## clean Ge(001)-(2×1), reaction P(SiH3)3(g) → P(SiH3)2* + SiH3* (dissociative adsorption; the two halves go to facing atoms of two dimer rows) at whichever two nearby dimer atoms give the lowest path (bare Ge and bare Ge), 2.56 nm² cell
HSE06-D3(BJ)//r²SCAN+rVV10 results
remark: not checked against measurements
adsorption energy before reaction (negative if bound): -1.79 eV
reaction energy (from the separated reactants to the product): -1.83 eV
reaction energy (from the separated reactants to the product, at the best site found): -2.52 eV